Calculated properties

| Compound | Space group | System | Theory | Remark | Result |
|---|---|---|---|---|---|
| amorphous InGaO_x (In/Ga = 1/5) | - | Ga atom (bonded to 4 O at 1.87 to 1.90 Å), defect-free, quenched sample 4 | r2SCAN with semicore states | such values missed their lab check; a learned potential made the glass | C_Q(⁷¹Ga) -18.9 MHz |
| reaction PtO(MeCp)* → Pt(MeCp)* + O* on Pt(111) | - | - | r2SCAN+rVV10//rev-vdW-DF2 | this method puts whole depositions too far uphill; an adsorbate's ring lies on the surface, and has nearly left its metal | energy change of the surface reaction, each species adsorbed on its own -0.32 eV |
| Ruddlesden-Popper Sr5Ti4O13 with 2 La for Sr and 2 Sc for Ti in 2 formula units | - | lowest arrangement found, stress-free, space group P-1 | r2SCAN+rVV10 | not checked against measurements | computed band-gap energy 2.41 eV |
| monoclinic Ga2O3 | - | missing Ga atom paired with an interstitial H atom, on the Ga site with 4 O neighbours at a mean 1.84 Å, net spin 2 μB at charge 0 and 1 μB at charge -1, in a metastable form at charge 0 | HISS | one charge is never the lowest (negative U); the spin is unsure; such values missed their lab check | relaxation energy in charge state 0, from the equilibrium geometry of charge state -1 1.34 eV; Huang–Rhys factor in charge state 0, starting from the geometry of charge state -1 34; effective vibrational quantum ħΩ at charge 0 along the generalized coordinate Q between charge states 0 and -1 35 meV; relaxation energy in charge state -1, from the equilibrium geometry of charge state 0 1.63 eV; Huang–Rhys factor in charge state -1, starting from the geometry of charge state 0 38; effective vibrational quantum ħΩ at charge -1 along the generalized coordinate Q between charge states 0 and -1 39 meV |
| single F-for-O substitution in an amorphous oxide with cation composition In:Ga:Zn = 4:2:3 | - | mean over sites | HISS + transition-state theory with r2SCAN prefactors | a learned potential made the glass; not checked against measurements; a lower hop is often missed; one hop doesn't show how mobile it is | log10 of the F jump frequency per second via the lowest-barrier path, q = +1, at 100 °C -11.2; log10 of the F jump frequency per second via the lowest-barrier path, q = +1, at 250 °C -4.2; log10 of the F jump frequency per second via the lowest-barrier path, q = +1, at 400 °C -0.3 |
| zircon-type ZrSiO4 | - | missing Zr atom, charge -1, spin 1/2, about C1 symmetry | DD-PBE0 on HSE06 geometries | this charge is never the stable one; the state is in doubt | integrated spin density summed over all O sites 1.01 electrons; integrated spin density summed over all Si sites -0.01 electrons; integrated spin density summed over all Zr sites -0.01 electrons |
| a shorted capacitor of polar (Pca21) Hf0.5Zr0.5O2 (001) between W(110) electrodes | - | 8 cation planes thick, ordered alloy, bcc W strained to fit the film, abrupt single-domain model, polarization counted from cubic fluorite | TASK on r2SCAN+rVV10 geometries | not checked against measurements | internal electric field along the film normal (positive along the polarization) 2.9 MV/cm |
| amorphous In-Ga oxide (In:Ga = 1:2) | - | O atom (bonded to 1 In and 2 Ga; 3.11 Å from the defect) at an O vacancy holding two H (charge +2; as one H on metal and a hydroxyl; the missing O was bonded to 2 Ga; nearest metals Ga at 1.8 Å, Ga at 2.0 Å, Ga at 2.7 Å, In at 3.3 Å and In at 3.5 Å) | r2SCAN | such values missed their lab check; a learned potential made the glass | ¹⁷O quadrupole coupling constant (C_Q) 5.28 MHz; electric field gradient asymmetry parameter 0.47 |
| NH3-assisted SiH(OH)2-NHSiH3 + H2O reaction (aqueous Si–N cleavage, silicon nitride cluster model) | - | 3 further explicit waters, etchant at 1 mol/L, associative path | ωB97M-V/C-PCM//B3LYP-D4 | this method missed its lab check; ωB97M-V's Si-N barriers are far below those from measured etch rates | Gibbs free energy barrier at 25 °C (largest rise from the reactants or any preceding minimum) 60.7 kJ mol⁻¹; log10 of the per-bond transition state theory rate in s⁻¹ at 25 °C in 1 M etchant 2.2 |
| β-Si3N4(0001) with 6.0 NH2 and 6.0 NH per nm² | - | etch step (*N)SiF3 + HCl(g) + NH3(g) → *NH + NH3(g) + SiClF3(g) (HCl breaking the last Si-N back bond, with NH3 as the proton's relay; once the site has reacted with 2 HF), 1.50 nm² cell | r2SCAN+rVV10 | a proton is already shared or passed in the adsorbed state | zero-point energy term ΔZPE in the reaction barrier from the adsorbed state -0.03 eV; ΔE_ZPE (coadsorption of both molecules, before reaction) 0.26 eV |
| surface-hydroxylated m-HfO2(-111) (2.3 OH_t and 2.3 OH_br per nm²) | - | Ta atom (in C8H20N2OTa; bonded to 2 N and O, and to 2 O of the surface) of the adsorbed product of the step O-Ta(NtBu)(NEt2)2* + H2O → O-Ta(NtBu)(NEt2)(OH)* + HNEt2 (earlier: Ta(NtBu)(NEt2)3 binds at O-H and loses NEt2 as HNEt2), coverage 0.76 per nm² | r2SCAN on r2SCAN+rVV10 geometries | the product may have lower forms | ground-state Bader charge of Ta 2.65 e; Bader charge on core-ionised Ta, counting the hole's positive charge 2.44 e; number of electrons gained by the adsorbate on core-hole formation from Bader analysis, which overestimates the charge transfer 0.48 |
| layered hexagonal (held flat) GaN with Ca on 4.17% of the cation sites and Ge on 4.17% of the cation sites | - | stress-free, one quasi-random Ga44Ca2Ge2N48 cell | r2SCAN+rVV10 | - | effective coordination number of N 3.6; average bond length of N 1.951 Å |
| bare (10-10) facet of AlN | - | band of the antisymmetric deformation of CH3 bonded to N (mixed with the umbrella of CH3 bonded to N; 17 modes per cell) at the reacting site after the step Hf(NMe2)4 → Hf(NMe2)3* + NMe2*, 0.9 nm² cell | PBEsol | the product may have lower forms | ω_harm (intensity-weighted mean) 1411 cm⁻¹ |
| initially bare rutile GeO2(110) surface at HBr coverage of 1.9 nm⁻² | - | 1.07 nm² cell | r2SCAN+rVV10 | sensitive to the slab's thickness | q_H from Bader charge analysis, averaged over added H with 1 O in the first coordination shell 0.63 e; mean H-O bond length for added hydrogen bonded to 1 O 0.982 Å |
| nitrided SiO2 film on the polar 4H-SiC surfaces | - | C atom (bonded to 1 F at 1.43 Å and 3 Si at 1.90 to 1.96 Å; bonded to the added F; 0.9 Å into the 4H-SiC from the interface at the C face (000-1) of 4H-SiC) at a C dangling bond (backed by three Si) with added F (charge 0; 0.2 Å into the 4H-SiC from the interface at the C face (000-1) of 4H-SiC) in a stack | r2SCAN ΔSCF on HSE06 geometries | atoms' shifts narrowly missed their lab check; one small model of the interface | change in the same atom's C 1s binding energy on introducing the defect 1.97 eV |
| thermal ALD of MoSi2 on Si-terminated hexagonal MoSi2(10-11) from MoOCl4, then Si2H6 | - | doses: 10 Pa for 2 s then 100 Pa for 10 s, with 5 s purges | a mean-field microkinetic model on RPBE//rev-vdW-DF2 (worse than guessing on published processes) | this model missed its lab check; some by-products' volatility is assumed; saturation is unsure, as dense layers rebuild the surface; etching, with solid SiO2 favoured; that may be false, as this functional puts deposition too far uphill; the amount may depend on the film's assumed reach | net growth per cycle (GPC) of Mo at 200 °C -5.0 atoms/nm²; net growth per cycle (GPC) of Si at 200 °C -10 atoms/nm² |
| Ir | Fm-3m | W randomly substituted for Ir, 5.8 per 100 lattice sites | PBEsol | - | density 22.5 g cm⁻³; (V − V_perfect)/V_perfect at equal number of lattice sites (uncertainty ≥ 0.5 pp) 0.5 % |
| hydroxylated (101) face of α-cristobalite SiO2 with 4.9 OH nm⁻² present as single silanols | - | band of the O-C stretch of CH3 bonded to O (the lower in wavenumber of 2 such; one mode per cell) at the reacting site after the step Hf-O-H* + Ti(OMe)4 → Hf-O-Ti(OMe)3* + MeOH (earlier: HfCl4 binds at O-H and loses Cl as HCl, then H2O replaces the grafted group's Cl with OH, releasing HCl (three times)), 1.6 nm² cell | rev-vdW-DF2 | the product may have lower forms | mean bond length ⟨r⟩ of the stretching bonds 1.426 Å |
| zircon-type HfSiO4 | - | F on the O site paired with N on the O site, charge +1, spin 1/2, about Cs symmetry, nucleus: O with 1 Si at 1.62 Å and 2 Hf at 2.12 to 2.27 Å, 2.85 Å from the atom with the most spin, mean of 2 alike | r2SCAN on HSE06 geometries | - | oxygen-17 quadrupole coupling constant (QCC) -2.66 MHz; ∫(ρ↑ − ρ↓) dV over the atom's Voronoi cell 0.014 electrons |
| clean Rh(111) single-crystal surface | - | ordered monolayer of the amine C12H27N (R-NH2 → RNH2*, R = dodecyl), 5.36 molecules per nm², 1 per cell | BEEF-vdW on rev-vdW-DF2 geometries | this kind of calculation missed its lab check; such changes were mostly too negative | change in work function after coating (Δφ) -3.29 eV |
| monoclinic ZrO2 | P21/c | vacancy on O's site, fourfold O site, neutral, 1e20 defects/cm³ | r2SCAN + T-matrix and Boltzmann transport | this method missed its lab check; the host's anharmonic force constants fit less well than usual; a lower structure may have been missed; this charge state may not be the stable one | mean phonon-defect scattering rate τ⁻¹ at a frequency of 1.5 THz 0.62 ns⁻¹; mean phonon-defect scattering rate τ⁻¹ at a frequency of 2 THz 1.9 ns⁻¹; mean phonon-defect scattering rate τ⁻¹ at a frequency of 3 THz 12 ns⁻¹; mean phonon-defect scattering rate τ⁻¹ at a frequency of 4 THz 25 ns⁻¹; mean phonon-defect scattering rate τ⁻¹ at a frequency of 6 THz 29 ns⁻¹; mean phonon-defect scattering rate τ⁻¹ at a frequency of 8 THz 29 ns⁻¹ |
| amorphous Ga-Zn oxide (Ga:Zn = 5:1) | - | O atom (bonded to 2 Ga and 1 Zn; 3.75 Å from the defect) at an O vacancy holding one H (charge -1; as H on metal; the missing O was bonded to 3 Ga; nearest metals Ga at 1.8 Å, Ga at 1.8 Å, Ga at 2.5 Å, Ga at 3.4 Å and Ga at 3.7 Å) | LAK on r2SCAN geometries | such values missed their lab check; a learned potential made the glass; metals trap two of the electrons | ¹⁷O quadrupole coupling constant (C_Q) 4.16 MHz |
| vacuum-separated Hf0.5Zr0.5O2 (101) slab containing 6 cation planes and constructed from the non-centrosymmetric orthorhombic structure (space group Pca2_1) | - | polar axis c, Hf and Zr in alternate planes, 1×2 cell, with 1 × (O²⁻ added on the positive face and O²⁻ taken off on the negative face) per 74 Å² cell | LDA on r2SCAN+rVV10 geometries | not checked against measurements | vacuum level on the side the polarization points toward minus that on the opposite side 0.32 eV |
| the gas-phase oxidative addition Mo(CH2CHCHCH2)2 + CH4 → MoH(CH2CHCHCH2)2(CH3) | - | - | PBE0-D3(BJ)//ωB97X-D3(BJ) | the same calculation in ωB97M-V missed its lab check on transition metals' reaction enthalpies | ΔrH(298 K) -13.7 kJ mol⁻¹ |